Simulation summary

At the TASK level, a neutral Sr vacancy in Sr2TlSbO6 (R-3) (supercell size: 30 atoms) shows a calculated largest spacing between adjacent energy levels near the Fermi level of 1.569 eV and a calculated occupied-unoccupied gap of 0.000 eV.
At the HSE06 level, a substitutional Sb impurity at the P site (site 3 of 4) in In3P2As (Pm) (12.5% Sb doping) shows a calculated largest spacing between adjacent energy levels near the Fermi level of 0.668 eV and a calculated occupied-unoccupied gap of 0.668 eV.